Q: What does DFT-PBE give for rhombohedral SrPbHfZrO₆ (R3m) (remark: doubtful)?
A: The mean electron mass is 0.45 m_e.

Task: estimate the DFT (LDA) result for monoclinic Mg₂GeSiN₄ (Pc).
Answer: mean electron mass 0.31 m_e

Task: estimate the DFT-PBEsol result for rhombohedral ZnCdTi₂O₆ (R3) (remark: doubtful).
Answer: mean electron mass 2.75 m_e

Q: What does DFT-PBEsol give for rhombohedral Ca₂ZrHfO₆ (R3m)?
A: The mean electron mass is 0.46 m_e.

Q: What does DFT-PBE give for monoclinic NaLiNb₂Br₁₂ (Pc) (remark: doubtful)?
A: The mean electron mass is 1.97 m_e.

Q: What does DFT (LDA) give for a 2D form of monoclinic ordered SnSe₁.₂₅S₀.₇₅ (Cm) (2 layers) (remark: doubtful)?
A: The mean electron mass is 0.31 m_e.

Task: estimate the DFT-PBE result for tetragonal AlB₂N₃ (I4̄m2) (remark: doubtful).
Answer: mean electron mass 0.43 m_e

Q: What does DFT (LDA) give for tetragonal TiSn₃Si₄S₁₆ (I4̄m2)?
A: The mean electron mass is 0.68 m_e.

Q: What does DFT-r2SCAN give for triclinic GeSiS₃O (P1) (remark: doubtful)?
A: The mean electron mass is 0.97 m_e.

Q: What does DFT-PBE give for orthorhombic SnPtSe₄ (Imma)?
A: The mean electron mass is 0.38 m_e.

Q: What does PBE+D3(BJ) give for a sheet of HfZr2Se6 (R-3) (2 layers)?
A: The mean electron mass is 0.34 m_e.

Q: What does rev-vdW-DF2 give for rhombohedral BiSbSeS₂ (R3m)?
A: The mean electron mass is 0.20 m_e.

Q: What does DFT-PBE give for rhombohedral HfMoFe₂Sb₂ (R3m)?
A: The mean electron mass is 0.39 m_e.

Q: What does DFT-PBEsol give for rhombohedral MgCdInGa₃O₈ (R3m)?
A: The mean electron mass is 0.22 m_e.

Q: What does DFT-PBEsol give for monoclinic MgZn₂Cd₃O₆ (C2) (remark: doubtful: the gap is so narrow that the bands may be inverted)?
A: The mean electron mass is 0.08 m_e.

Task: estimate the r²SCAN+D3(BJ) result for rhombohedral SnZnSe₂ (R3m) (remark: doubtful).
Answer: mean electron mass 0.14 m_e

Task: estimate the DFT-PBEsol result for rhombohedral Y₂AlGaO₆ (R3̄).
Answer: mean electron mass 0.53 m_e

Q: What does DFT-PBEsol give for hexagonal ordered Ge₁.₅Sn₁.₅N₄ (P6̄)?
A: The mean electron mass is 0.16 m_e.

Task: estimate the RPBE+D3 result for monoclinic Sr₄Ca₄Sn₃Ge (Pm).
Answer: mean electron mass 0.21 m_e

Task: estimate the PW91 result for cubic SrCaOsH₆ (F4̄3m).
Answer: mean electron mass 0.74 m_e

Task: estimate the rVV10 result for a sheet of 2H-WTe2 (P63/mmc) (1 layer).
Answer: mean electron mass 0.32 m_e

Task: estimate the DFT-PBE result for Pb6S5Se (P2/m) (remark: doubtful).
Answer: mean electron mass 0.16 m_e

Task: estimate the DFT-PBE result for cubic Rb₃NaMg₄F₁₂ (Im3̄m).
Answer: mean electron mass 0.50 m_e

Q: What does DFT-PBE give for monoclinic CdSnSi₂O₇ (C2)?
A: The mean electron mass is 0.36 m_e.

Task: estimate the r²SCAN+rVV10 result for orthorhombic MgSn₄GeO₆ (Pmm2) (remark: doubtful: the gap is so narrow that the bands may be inverted).
Answer: mean electron mass 0.40 m_e

Q: What does DFT-PBE give for rhombohedral InGaScAlO₆ (R3)?
A: The mean electron mass is 0.34 m_e.

Task: estimate the PBE+D3(BJ) result for a 2D form of monoclinic SnSSe (P2₁/m) (2 layers) (remark: doubtful).
Answer: mean electron mass 0.33 m_e

Task: estimate the mBJ result for rhombohedral Mg₂TiSnO₆ (R3) (remark: doubtful).
Answer: mean electron mass 2.36 m_e

Task: estimate the DFT (LDA) result for tetragonal BaPbHf₂O₆ (I4mm).
Answer: mean electron mass 0.40 m_e

As measured, Sb2Se3 (Pnma) has an electron mass of 2.2 m_e.
Task: estimate the DFT (LDA) result for Sb2Se3 (Pnma) (remark: doubtful: the k-points may have missed a band edge, or a crossing of bands).
Answer: mean electron mass 0.48 m_e

Q: What does DFT-PBEsol give for trigonal Ga₃Al₃As₅N (P31m)?
A: The mean electron mass is 0.11 m_e.

Q: What does DFT-PBE give for rhombohedral ordered Ga₀.₂Al₀.₈P (R3m)?
A: The mean electron mass is 0.35 m_e.